bare Cu(111) slab, reaction MeSH → SMe* + H* (by S-H scission; MeSH = methanethiol), 0.88 nm² cell, gas at 10 Pa
functional: transition-state theory on rev-vdW-DF2//r²SCAN+rVV10
remark: this method missed its lab check on sticking probabilities; assumes that the H is carried off
log10 of the net rate per site in s⁻¹, ignoring competing reactions (150 °C): 4.2
log10 of the net rate per site in s⁻¹, ignoring competing reactions (250 °C): 3.7
log10 of the net rate per site in s⁻¹, ignoring competing reactions (350 °C): 3.4
log10 of the net rate per site in s⁻¹, ignoring competing reactions (450 °C): 3.2